Calculated properties

* beta-Fe2O(PO4) (I41/amd): r²SCAN+U calculated band gap 0.3 eV
* MgMoO (P4/nmm): r2SCAN calculated band gap 0.0 eV
* wurtzite HgSe: r²SCAN+rVV10 calculated band gap 0.0 eV; vs experiment: HgSe (F-43m): band gap = 0.0 eV (zero-gap material)
* NbPd<sub>3</sub>Te<sub>3</sub> (P2<sub>1</sub>/m, no. 11): r²SCAN+rVV10 calculated band gap 0.0 eV